DFT results

## Ti4AlC2O [No. 187]
HISS results
remark: without LO-TO splitting
ω_max(Γ): 711 cm-1